{"compound": "rutile (TiO2)", "system": "F substitutional on O next to a Mg substitutional on Ti, charge 0, spin 1/2, about C1 symmetry", "method": "DD-PBE0 on HSE06 geometries", "remark": "this charge is never the stable one", "spin population summed over all F atoms [electrons]": 0.00, "spin population summed over all Mg atoms [electrons]": 0.00, "spin population summed over all O atoms [electrons]": 1.07, "spin population summed over all Ti atoms [electrons]": -0.06}